(001)-oriented SnF4 surface, top Sn atom (originally bonded to 6 F) carrying 1 Cl (the surface has 1 F fewer), 1.65 nm² surface cell by r2SCAN+rVV10 -> Bader charge of the Sn atom 2.70 e, outward displacement of the Sn atom 0.08 Å, length of the Sn atom's shortest bond to the surface 2.05 Å, number of the Sn atom's remaining bonds to the surface 4